DFT results

DD-RSH-CAM with spin-orbit coupling run on tetragonal B2AsP [P-4m2] finished: calculated band gap = 1.6 eV
hybrid DFT (HSE06) run on cubic TiAuIn [F-43m] finished: calculated band gap = 0.7 eV
DFT (r2SCAN) run on Cs2Rb2Ge2Ta2Si2O15 [C2] finished: calculated band gap = 3.6 eV
hybrid DFT (HSE06) run on tetragonal Rb2MgSnSe2S2 [P-42_1m] finished: calculated band gap = 3.2 eV
hybrid DFT (HSE06) run on orthorhombic In6As2Se5S [Pmm2] finished: calculated band gap = 1.3 eV
hybrid DFT (HSE06) run on monoclinic WMoO6 [P2_1/m] finished: calculated band gap = 2.7 eV
r²SCAN+rVV10 run on triclinic CsH2S3 [P1] finished: calculated band gap = 2.4 eV
DFT (r2SCAN) run on KAlTaO3F3 [I212121] finished: calculated band gap = 5.0 eV
hybrid DFT (HSE06) run on CaCu2SiS4 [I-42m] finished: calculated band gap = 3.1 eV
hybrid DFT (HSE06) run on SrMgSbBr [R-3m] finished: calculated band gap = 2.1 eV
DD-RSH-CAM with spin-orbit coupling run on LiPtRhO4 [Imma] finished: calculated band gap = 3.9 eV
DFT (r2SCAN) run on NaLa2Lu3 [P-6m2] finished: calculated band gap = 0.0 eV